Simulation summary

DFT (r2SCAN) predicts that NaMg3InS5 (C2/m) has a formation energy of -1.42 eV per atom.

r²SCAN+U gives A-site-ordered perovskite LaCu3Cr4O12 a formation energy of -2.02 eV per atom.

r²SCAN+U gives AgNiOsO4 (P2/m) a formation energy of -0.94 eV per atom.

DFT (r2SCAN) gives IrSi2 (Fm-3m) a formation energy of -0.53 eV per atom.

DFT (r2SCAN) predicts that CoAlSi2 (I-4m2) has a formation energy of -0.25 eV per atom.

r²SCAN+rVV10 gives silicon monochloride (SiCl) (P-3m1) a formation energy of -0.82 eV per atom.

DFT (r2SCAN) predicts that Na2LiPd3 (P63/mmc) has a formation energy of -0.25 eV per atom.

HSEsol predicts that Na2CuAs (Cmcm) has a formation energy of -0.44 eV per atom.